Calculated properties

crystal, space group, case, functional, energy of formation [eV/atom]
KYO2, R-3m, -, r²SCAN, -3.02
LiNiN, Pmma, -, r²SCAN+rVV10, -0.16
YInSe2, R-3m, -, r²SCAN, -1.51
Sc2Ni2Sn, P4/mbm, -, r²SCAN, -0.59
NaBaNiF7, P-1, spin-restricted, r²SCAN+U, -2.71
LaCuSbAs, P4/nmm, -, GGA-PBEsol, -0.84
Cs9Sb2I3, P-3m1, -, r²SCAN+rVV10, -0.79
Cs2Li3InS4, Ibam, -, r²SCAN, -1.41